Calculated properties

Compound & Space group & Case & Functional & Remark & Result \\
\hline
germanium(II) selenide & - & atomically thin sheet & PBEsol & - & VBM depth below vacuum 4.27 eV \\
ordered Mg$_{0.4}$Zn$_{0.6}$O & I$\bar{4}$m2, #119 & +1.5% uniaxial strain along [001], other dimensions held & PBEsol & doubtful: the differences between the cells may be largely numerical noise or rounding & harmonic average of the effective mass of holes over crystal directions 0.851 m_0 \\
tetragonal perovskite SrTaNO$_{2}$ & - & +2.4% biaxial strain in the (001) plane, other dimensions held & PBEsol & - & electron effective mass 0.43 m_0 \\
SnGePbSiO$_{8}$ & Imm2, #44 & - & PBE & - & harmonic average of the effective mass of holes over crystal directions 1.571 m_0 \\
HfWTe$_{8}$ & P422, #89 & -1.5% biaxial strain in the (001) plane & MACE-MPA-0 (machine-learned potential) & - & atomic volume 29.3 Å3/atom \\
ordered VSi$_{1.5}$Ge$_{0.5}$ & Amm2, #38 & - & PET-OMAD-S (machine-learned potential) & - & ΔH$_{f}$ -0.44 eV/atom \\
4H-germanium & - & at 6 GPa & r²SCAN & - & calculated direct gap E$_{g}$,dir 0.340 eV \\
IrRhAl$_{2}$ & P4/mmm, #123 & -1% biaxial strain in the (001) plane & PBEsol & - & calculated bandgap energy 0.00 eV \\
zinc-blende gallium monoarsenide & F$\bar{4}$3m, #216 & -1% uniaxial strain along [111] & PBE & - & min. optical phonon freq. at Γ (imag. as negative) 258.0 cm^-1 \\
Ba5OSe4 & I4/mmm & - & PBEsol & - & ΔH$_{f}$ -2.02 eV/atom \\
Au$_{2}$BiAsO$_{8}$ & C2, #5 & +2% uniaxial strain along [100] & PBE & - & electron effective mass 1.54 m_0 \\
CoPd & P3m1, #156 & -2.4% uniaxial strain along [0001] & PBE & - & a-axis length 2.710 Å; lattice constant c 12.50 Å; ρ 10.36 g/cm^3; mean nearest-neighbour (NN) spacing 2.530 Å; shortest Co–X distance (X in the first shell) 2.403 Å; maximum first-shell bond length around cobalt 2.710 Å \\